DFT results

pristine TiN (100) facet, surface Ti atom (bonded to 5 N, and to O of the adsorbate; 0.2 Å above the adsorbate-free surface's top heavy atom) beside the adsorbed product of the step MeOH → OMe* + H* (MeOH dissociates at a bond to H), adsorbed at an areal density of 0.86/nm²
functional: r2SCAN ΔSCF on r2SCAN+rVV10 geometries
remark: its lab check passed, but had no case like this; the program warned about the relaxation's electronic state; the product may have lower forms
ΔBE(Ti 2p3/2) vs. the substrate peak: 0.87 eV
initial-state component of the Ti 2p3/2 binding energy shift with respect to the substrate line: 0.71 eV
final-state component of the Ti 2p3/2 CLS (referenced to the substrate line): 0.16 eV